Simulation summary

1. zincblende Si0.5Ge0.5, Re replacing Si (ReSi), substituted fraction x = 1/27: DFT (r2SCAN) energy of substitution 3.22 eV
2. CoGaRuZr (F-43m, cubic), (110) face, t_film = 10.8 Å: hybrid DFT (HSE06) electron work function 4.00 eV
3. SrCuBi (P4/nmm), La substituting for Sr, 1 in 8: DFT (r2SCAN) a-axis lattice constant 4.778 Å, length of lattice vector c 7.138 Å, average nearest-neighbor distance at the 10-coordinate dopant site 3.301 Å, atomic volume change ΔΩ/Ω0 -0.350 %
4. CuHf4Rh (P4/mmm, tetragonal), (101) face, t_film = 12.2 Å: DFT-PBEsol electron work function 3.28 eV